{"formula": "LaNi₂Ga", "sg": "#51", "xc": "r²SCAN", "Ga quadrupolar coupling magnitude [MHz]": 19.4, "highest nuclear quadrupole resonance frequency of gallium [MHz]": 9.96}
{"formula": "C₃₈H₂₂Br₂N₂O₆Zn", "sg": "#2", "xc": "r2SCAN+rVV10", "Zn quadrupolar coupling magnitude [MHz]": 13.5, "highest nuclear quadrupole resonance frequency of zinc [MHz]": 3.87, "electric field gradient (EFG) V_zz at bromine nuclei [×10²¹ V/m²]": 72.6, "EFG asymmetry parameter η at the Br site": 0.09, "Br quadrupolar coupling magnitude [MHz]": 542, "highest nuclear quadrupole resonance frequency of bromine [MHz]": 271}
{"formula": "GaGeS", "sg": "#166", "xc": "r2SCAN+rVV10", "Ge quadrupolar coupling magnitude [MHz]": 7.85, "highest nuclear quadrupole resonance frequency of germanium [MHz]": 1.31, "electric field gradient (EFG) V_zz at sulfur nuclei [×10²¹ V/m²]": -9.56, "EFG asymmetry parameter η at the S site": 0.00, "S quadrupolar coupling magnitude [MHz]": 16.0, "highest nuclear quadrupole resonance frequency of sulfur [MHz]": 8.02}
{"formula": "Ti₂Ta₂Nb₅", "sg": "#2", "xc": "r²SCAN", "Ta quadrupolar coupling magnitude [MHz]": 405, "highest nuclear quadrupole resonance frequency of tantalum [MHz]": 84.8}
{"formula": "NaHg₂O₂Cl", "sg": "#180", "xc": "r²SCAN", "O quadrupolar coupling magnitude [MHz]": 8.21, "highest nuclear quadrupole resonance frequency of oxygen [MHz]": 2.34, "electric field gradient (EFG) V_zz at chlorine nuclei [×10²¹ V/m²]": -1.65, "EFG asymmetry parameter η at the Cl site": 0.03, "Cl quadrupolar coupling magnitude [MHz]": 3.25, "highest nuclear quadrupole resonance frequency of chlorine [MHz]": 1.63}
{"formula": "VCr₂Mn", "sg": "#71", "xc": "r²SCAN", "Cr quadrupolar coupling magnitude [MHz]": 0.528, "highest nuclear quadrupole resonance frequency of chromium [MHz]": 0.265, "electric field gradient (EFG) V_zz at manganese nuclei [×10²¹ V/m²]": -2.02, "EFG asymmetry parameter η at the Mn site": 0.88, "Mn quadrupolar coupling magnitude [MHz]": 16.1, "highest nuclear quadrupole resonance frequency of manganese [MHz]": 4.34}
{"formula": "CsRbFe₂Br₈", "sg": "#2", "xc": "r2SCAN+U+rVV10", "Rb quadrupolar coupling magnitude [MHz]": 10.3, "highest nuclear quadrupole resonance frequency of rubidium [MHz]": 5.55, "electric field gradient (EFG) V_zz at iron nuclei [×10²¹ V/m²]": -1.01, "EFG asymmetry parameter η at the Fe site": 0.79}
{"formula": "TaMnNi₂", "sg": "#123", "xc": "r²SCAN", "Mn quadrupolar coupling magnitude [MHz]": 10.6, "highest nuclear quadrupole resonance frequency of manganese [MHz]": 3.17, "electric field gradient (EFG) V_zz at nickel nuclei [×10²¹ V/m²]": 2.30, "EFG asymmetry parameter η at the Ni site": 0.09, "Ni quadrupolar coupling magnitude [MHz]": 9.00, "highest nuclear quadrupole resonance frequency of nickel [MHz]": 4.51}
{"formula": "ScHf₂Co", "sg": "#63", "xc": "r²SCAN", "Hf quadrupolar coupling magnitude [MHz]": 941, "highest nuclear quadrupole resonance frequency of hafnium [MHz]": 195, "electric field gradient (EFG) V_zz at cobalt nuclei [×10²¹ V/m²]": -3.15, "EFG asymmetry parameter η at the Co site": 0.67, "Co quadrupolar coupling magnitude [MHz]": 32.0, "highest nuclear quadrupole resonance frequency of cobalt [MHz]": 6.53}
{"formula": "La2BC2", "sg": "C2/m", "xc": "r²SCAN", "B quadrupolar coupling magnitude [MHz]": 3.00, "highest nuclear quadrupole resonance frequency of boron [MHz]": 1.50, "electric field gradient (EFG) V_zz at carbon nuclei [×10²¹ V/m²]": -1.74, "EFG asymmetry parameter η at the C site": 0.23}
{"formula": "Mg₂TiIn₄", "sg": "#139", "xc": "r²SCAN", "Ti quadrupolar coupling magnitude [MHz]": 2.33, "highest nuclear quadrupole resonance frequency of titanium [MHz]": 0.500, "electric field gradient (EFG) V_zz at indium nuclei [×10²¹ V/m²]": -14.0, "EFG asymmetry parameter η at the In site": 0.74, "In quadrupolar coupling magnitude [MHz]": 261, "highest nuclear quadrupole resonance frequency of indium [MHz]": 41.5}
{"formula": "Na₄Sc₃AlS₈", "sg": "#166", "xc": "r²SCAN", "Al quadrupolar coupling magnitude [MHz]": 0.598, "highest nuclear quadrupole resonance frequency of aluminum [MHz]": 0.179}
{"formula": "C₁₆H₈Br₂F₄N₂", "sg": "#2", "xc": "r2SCAN+rVV10", "Br quadrupolar coupling magnitude [MHz]": 636, "highest nuclear quadrupole resonance frequency of bromine [MHz]": 318}
{"formula": "NbVO₄", "sg": "#5", "xc": "r2SCAN+U", "V quadrupolar coupling magnitude [MHz]": 7.40, "highest nuclear quadrupole resonance frequency of vanadium [MHz]": 1.52}
{"formula": "RbCaInCl₄", "sg": "#107", "xc": "r2SCAN+rVV10", "Ca quadrupolar coupling magnitude [MHz]": 0.579, "highest nuclear quadrupole resonance frequency of calcium [MHz]": 0.124, "electric field gradient (EFG) V_zz at indium nuclei [×10²¹ V/m²]": -8.68, "EFG asymmetry parameter η at the In site": 0.00, "In quadrupolar coupling magnitude [MHz]": 162, "highest nuclear quadrupole resonance frequency of indium [MHz]": 27.0}
{"formula": "NbMn3B2", "sg": "P6/mmm", "xc": "r²SCAN", "Mn quadrupolar coupling magnitude [MHz]": 59.7, "highest nuclear quadrupole resonance frequency of manganese [MHz]": 17.5, "electric field gradient (EFG) V_zz at boron nuclei [×10²¹ V/m²]": -0.92, "EFG asymmetry parameter η at the B site": 0.00, "B quadrupolar coupling magnitude [MHz]": 0.904, "highest nuclear quadrupole resonance frequency of boron [MHz]": 0.452}
{"formula": "Sc₂MnCuC", "sg": "#123", "xc": "r²SCAN", "Mn quadrupolar coupling magnitude [MHz]": 140, "highest nuclear quadrupole resonance frequency of manganese [MHz]": 42.1, "electric field gradient (EFG) V_zz at copper nuclei [×10²¹ V/m²]": 1.02, "EFG asymmetry parameter η at the Cu site": 0.00, "Cu quadrupolar coupling magnitude [MHz]": 5.42, "highest nuclear quadrupole resonance frequency of copper [MHz]": 2.71}
{"formula": "La₂CoRh₄P₃", "sg": "#115", "xc": "r²SCAN", "Co quadrupolar coupling magnitude [MHz]": 43.2, "highest nuclear quadrupole resonance frequency of cobalt [MHz]": 9.26}
{"formula": "Ca2Zn4InGa3", "sg": "P-4m2", "xc": "r²SCAN", "In quadrupolar coupling magnitude [MHz]": 147, "highest nuclear quadrupole resonance frequency of indium [MHz]": 24.5}
{"formula": "Zr₂TiNi₂", "sg": "#71", "xc": "r²SCAN", "Ti quadrupolar coupling magnitude [MHz]": 23.7, "highest nuclear quadrupole resonance frequency of titanium [MHz]": 5.01, "electric field gradient (EFG) V_zz at nickel nuclei [×10²¹ V/m²]": -2.16, "EFG asymmetry parameter η at the Ni site": 0.23, "Ni quadrupolar coupling magnitude [MHz]": 8.44, "highest nuclear quadrupole resonance frequency of nickel [MHz]": 4.26}
{"formula": "Mg₂GeI₆", "sg": "#162", "xc": "r2SCAN+rVV10", "Ge quadrupolar coupling magnitude [MHz]": 0.179, "highest nuclear quadrupole resonance frequency of germanium [MHz]": 0.030, "electric field gradient (EFG) V_zz at iodine nuclei [×10²¹ V/m²]": 9.12, "EFG asymmetry parameter η at the I site": 0.68, "I quadrupolar coupling magnitude [MHz]": 152, "highest nuclear quadrupole resonance frequency of iodine [MHz]": 42.3}
{"formula": "Rb2U2HfSe6", "sg": "C2/m", "xc": "r2SCAN+rVV10", "Hf quadrupolar coupling magnitude [MHz]": 205, "highest nuclear quadrupole resonance frequency of hafnium [MHz]": 40.5}
{"formula": "Ca₂Zn₇In", "sg": "#115", "xc": "r²SCAN", "In quadrupolar coupling magnitude [MHz]": 95.0, "highest nuclear quadrupole resonance frequency of indium [MHz]": 15.8}
{"formula": "YFe2Co2", "sg": "I4/mmm", "xc": "r²SCAN", "Co quadrupolar coupling magnitude [MHz]": 24.4, "highest nuclear quadrupole resonance frequency of cobalt [MHz]": 5.24}
{"formula": "CaCo₄Sn₆", "sg": "#121", "xc": "r²SCAN", "Co quadrupolar coupling magnitude [MHz]": 30.8, "highest nuclear quadrupole resonance frequency of cobalt [MHz]": 6.55}
{"formula": "CuScTe₂", "sg": "#113", "xc": "r2SCAN+rVV10", "Sc quadrupolar coupling magnitude [MHz]": 10.4, "highest nuclear quadrupole resonance frequency of scandium [MHz]": 2.21, "electric field gradient (EFG) V_zz at tellurium nuclei [×10²¹ V/m²]": 10.9, "EFG asymmetry parameter η at the Te site": 0.97}
{"formula": "Nb₆MnGa₂", "sg": "#189", "xc": "r²SCAN", "Ga quadrupolar coupling magnitude [MHz]": 26.5, "highest nuclear quadrupole resonance frequency of gallium [MHz]": 13.3}
{"formula": "C₁₆H₁₂ClN₃S", "sg": "#2", "xc": "r2SCAN+rVV10", "Cl quadrupolar coupling magnitude [MHz]": 67.9, "highest nuclear quadrupole resonance frequency of chlorine [MHz]": 34.1}
{"formula": "BiMg₂IrO₈", "sg": "#65", "xc": "r²SCAN", "Mg quadrupolar coupling magnitude [MHz]": 2.92, "highest nuclear quadrupole resonance frequency of magnesium [MHz]": 0.867}
{"formula": "ThS₂Br₂", "sg": "#12", "xc": "r2SCAN+rVV10", "Br quadrupolar coupling magnitude [MHz]": 68.7, "highest nuclear quadrupole resonance frequency of bromine [MHz]": 37.4}
{"formula": "Ca2Pt3InAl4", "sg": "P-4m2", "xc": "r²SCAN", "In quadrupolar coupling magnitude [MHz]": 108, "highest nuclear quadrupole resonance frequency of indium [MHz]": 18.0}
{"formula": "CaCoC₂", "sg": "#9", "xc": "r²SCAN", "Co quadrupolar coupling magnitude [MHz]": 114, "highest nuclear quadrupole resonance frequency of cobalt [MHz]": 22.2}